Computed values

rev-vdW-DF2 predicts that the reaction Cu(CF3C(O)CC(CF3)O)(cod)* → Cu(cod)* + CF3C(O)CC(CF3)O* on Al-terminated θ-CuAl2(001) (cod: 1,5-cyclooctadiene) (remark: this method puts whole depositions too far uphill) has a reaction energy (each species adsorbed separately) of -0.66 eV. RPBE predicts that interstitial O at the asymmetric 22° grain boundary (10 -9 -1 7)/(5 -11 6 7) in hcp Ru (site ranked 70 of 136 from the most stable by a learned potential, 0.84 solute atoms per nm²) (remark: not checked against measurements) has a segregation energy from its most stable site in bulk Ru (negative if bound) of -0.86 eV.